Q: What does r²SCAN give for an In atom (bonded to 5 O; 2.58 Å from the defect) at interstitial H (charge -1; as a hydroxyl; nearest metals Zn at 2.4 Å, In at 2.6 Å, In at 2.6 Å, In at 2.9 Å and Zn at 3.2 Å) in low-density non-crystalline InGaZnO$_4$ (mass density 4.75 g/cm³) (remark: such values missed their lab check, which had only other elements; a learned potential made the glass; it may ionize in a larger cell; metals trap two of the electrons, and in HSE06 such forms are almost never as stable as charge +1)?
A: The ¹¹⁵In quadrupolar coupling constant C_Q is -167 MHz and the η$_Q$ is 0.84.